Calculated properties

crystal; space group; case; functional; remark; ionisation energy by G0W0 [eV]; electron affinity by G0W0 [eV]
Sr3TiO5; I4/mcm; (100) facet; band alignment in G0W0 (on r2SCAN's bands); the crystal distorts in a learned potential; 3.17; -2.29